Q: What does r2SCAN+rVV10 give for the etch step (*O)SiF3 + HBr(g) → *OH + SiBrF3(g) (HBr breaking the last Si-O back bond; once the site has reacted with 2 HF) on amorphous SiO2 with 4.1 OH per nm² (at the Si that starts bonded to F at 1.56, F at 1.57, F at 1.57 and O at 1.60 Å, whose 1.60 Å bond breaks, 1.45 nm² cell) (remark: this method missed its lab check on barriers; a lower path may exist; one patch of a glass that a learned potential made; one site of one small amorphous model; the surface is metastable, as it has a lower form)?
A: The activation barrier relative to the adsorbed reactants is 1.24 eV, the transition-state energy relative to the separated reactants is 0.85 eV and the reverse activation barrier with respect to the adsorbed final state is 0.67 eV.

Task: estimate the HSE06 result for wurtzite AlN co-doped with Ca (25% of cation sites) and Ti (25% of cation sites) (fully relaxed, single Al24Ca12Ti12N48 SQS) (remark: not checked against measurements).
Answer: a-axis lattice constant 3.334 Å and unit-cell parameter c 5.124 Å

Q: What does RPBE//r2SCAN+rVV10 give for the reaction Ge2H6(g) → Ge2H5* + H* (dissociative adsorption) at two bonded surface atoms (bare Si and bare Si) on otherwise H-passivated Si(110) surface (cell cross-section 1.25 nm² parallel to the surface) (remark: not checked against measurements)?
A: The precursor-state adsorption energy before reaction (negative = bound) is 0.16 eV and the reaction energy for the lowest-energy site found, from separated reactants to product is -1.78 eV.

Task: estimate the r²SCAN result for a Zn interstitial defect in zinc-blende boron phosphide.
Answer: net atomic charge of Zn from Bader analysis, defect charge state +2 0.88 e and net atomic charge of Zn from Bader analysis, defect charge state +1 0.80 e